At the r²SCAN+rVV10 level, (0001)-oriented wurtzite Al0.67Sc0.33N between short-circuited titanium-terminated TiN(111) electrodes (8 cation planes thick, ordered alloy with zigzag chains of the rarer cation, rock-salt TiN strained to fit the film, single domain, with Y in place of all the outermost cations at its top interface) (remark: not checked against measurements; the electrode is strained by up to 5.6%; an interface reacted; carriers spilled into the film in r2SCAN+rVV10, so barriers and fields reflect a pinned band edge, not the interface; such voltages were far off in lab checks, mostly with the wrong sign) shows a built-in bias from the top-minus-bottom electron barrier difference at zero electric displacement of -1.08 V. At the PBEsol on r²SCAN+rVV10 geometries level, (001)-oriented polar orthorhombic Hf0.5Zr0.5O2 (space group Pca2_1) between short-circuited (110)-oriented tungsten electrodes (8 cation planes thick, ordered alloy, bcc W strained to fit the film, single domain, polarization counted from cubic fluorite, with Ga in place of all the outermost cations and 1/2 O removed for each outermost cation at its top interface) (remark: not checked against measurements; an interface reacted; such voltages were far off in lab checks, mostly with the wrong sign) shows a built-in bias from the top-minus-bottom electron barrier difference at zero electric displacement of 0.60 V. At the RPBE on r²SCAN+rVV10 geometries level, a shorted capacitor of polar (Pca21) ZrO2 (001) on Ti-ended TiN(111) and under Mo(110) (8 cation planes thick, rock-salt TiN and bcc Mo strained to fit the film, abrupt single-domain model, polarization counted from cubic fluorite) (remark: not checked against measurements; a band edge is near the Fermi level in r2SCAN+rVV10, so carriers may spill into the film; electrons in the film probably pin an interface's barrier; such voltages were far off in lab checks, mostly with the wrong sign) shows a built-in bias from the top-minus-bottom electron barrier difference at zero electric displacement of 0.83 V. At the TASK on r²SCAN+rVV10 geometries level, (001)-oriented polar orthorhombic Hf0.5Zr0.5O2 (space group Pca2_1) between short-circuited (110)-oriented molybdenum electrodes (8 cation planes, ordered alloy, bcc Mo strained to fit the film, single-domain abrupt model, P vs cubic fluorite, top-interface electrode layer of Al instead of Mo) (remark: not checked against measurements; an electrode reconstructed; such voltages were far off in lab checks, mostly with the wrong sign) shows a built-in bias from the top-minus-bottom electron barrier difference at zero electric displacement of -0.67 V. At the RPBE on r²SCAN+rVV10 geometries level, (0001)-oriented wurtzite AlN between short-circuited titanium-terminated TiN(111) electrodes (8 cation planes thick, rock-salt TiN strained to fit the film, abrupt single-domain model, with 1/3 N added for each outermost cation at its top interface) (remark: not checked against measurements; such voltages were far off in lab checks, mostly with the wrong sign) shows a built-in bias from the top-minus-bottom electron barrier difference at zero electric displacement of 0.62 V. At the LDA on r²SCAN+rVV10 geometries level, (001)-oriented polar orthorhombic HfO2 (space group Pca2_1) between short-circuited (110)-oriented molybdenum electrodes (8 cation planes thick, bcc Mo strained to fit the film, abrupt single-domain model, polarization counted from cubic fluorite, with 1/2 O added for each outermost cation at its top interface) (remark: not checked against measurements; such voltages were far off in lab checks, mostly with the wrong sign) shows a built-in bias from the top-minus-bottom electron barrier difference at zero electric displacement of -0.34 V.